Computed values

suspended 6-cation-layer-thick TiO2 membrane cut parallel to the (101) plane of anatase (I41/amd), 2×1 cell, bare, 1 Ba on Ti sites and 1 O vacancy per 39 Å² cell, dopants in the outermost cation layer by r2SCAN+rVV10 (remark: this method missed its lab check) → Ba segregation energy relative to the film center, negative if favourable -1.687 eV per Ba
a free-standing (001) film of 6 cation layers cut from monoclinic (P21/c) ZrO2, 2×1 cell, bare, doped with 1 Ba for Zr and 1 O vacancy per 54 Å² cell, dopants in the second cation layer by one-shot HSE06 on r2SCAN+rVV10 orbitals and geometries (remark: the same calculation in r2SCAN+rVV10 missed its lab check; includes a lasting rearrangement of the host; the doped film is only metastable with the dopants in the middle) → Ba segregation energy relative to the film center, negative if favourable -0.967 eV per Ba